{"compound": "the reaction Ti(CH3)2(Cp)* → Ti(CH3)2* + (Cp)* on Si-terminated C54-TiSi2(111)", "method": "RPBE//rev-vdW-DF2", "remark": "this method puts whole depositions too far uphill; the surface itself rearranges", "reaction energy at infinite separation of the adsorbed species [eV]": 0.41}